Fe3Zn (space group R-3m) by HSE06 → density of states within about 0.4 eV of the Fermi level 0.416 states/eV per atom, spin polarisation near the Fermi level -48.14 %, largest spin moment on one atom 3.073 μB
NiPt2Se6 (space group R-3) by r²SCAN+rVV10 → density of states within about 0.4 eV of the Fermi level 0.366 states/eV per atom, energy of mixing from NiSe2 and PtSe2 in the P-3m1 structure 12.40 meV/atom
Rh4AlGaSi4 (space group C2/m) by r²SCAN → density of states within about 0.4 eV of the Fermi level 0.235 states/eV per atom, highest zone-centre vibration of the computed cell 416.3 cm⁻¹, energy of mixing from Rh2AlSi2 and Rh2GaSi2 in the P-3m1 structure 0.365 meV/atom
LuScBiTe (space group P1) by r²SCAN+D3(BJ)-ATM → density of states within about 0.4 eV of the Fermi level 0.509 states/eV per atom, energy of mixing from Sc2BiTe and Lu2BiTe in the R-3m structure -0.185 meV/atom
AlCo2Ni (space group P4/mmm) by PBEsol → density of states within about 0.4 eV of the Fermi level 1.185 states/eV per atom, spin polarisation near the Fermi level -61.09 %, largest spin moment on one atom 1.325 μB
GeSi11C2 (space group R3m), -0.8% uniaxial strain along [0001] by GFN1-xTB (tight binding) → density of states within about 0.4 eV of the Fermi level 0.119 states/eV per atom
Ni4Mg3In5 (space group P-43m) by vdW-DF-cx → density of states within about 0.4 eV of the Fermi level 0.528 states/eV per atom
Cu3S2 (space group R32) by r²SCAN+SOC → density of states within about 0.4 eV of the Fermi level 0.712 states/eV per atom